Calculated properties

GGA-PBEsol predicts that Ba2Al3GaO8 (P1) has a bulk modulus of 85 GPa.

HSE03 gives Hf2AlSi2 (Immm) a bulk modulus of 145 GPa.

EAM (force field) gives CuAg (Fd-3m) a bulk modulus of 115 GPa.

HSE gives W3S8O (Cmmm) a bulk modulus of 88 GPa.

GGA-PBEsol gives Mg3BN3 (P4/mmm) a bulk modulus of 119 GPa.

GGA-PBEsol gives CsKLi2Te2 (P4mm) a bulk modulus of 17 GPa.

GGA-PBEsol gives Cd2Zr2Zn (I4/mmm) a bulk modulus of 98 GPa.

GGA-PBEsol predicts that VTaP2 (Imm2) has a bulk modulus of 204 GPa.